formula  space group  system  method  V_rel(pair) − ΣV_rel(isolated defects) [Å³]  max. displacement of a matrix atom [Å]  Ti Bader charge [e]  shortest titanium-copper distance [Å]  Ti off-site displacement [Å]  S Bader charge [e]
Cu  Fm-3m  Ti-S pair (Ti on Cu's site and S on Cu's site), 108-site supercell, 4.54 Å apart, on lattice sites 4.37 Å apart, sharing 2 host neighbours  DFT-r2SCAN  0.0  0.06  1.39  2.55  0.03  -0.75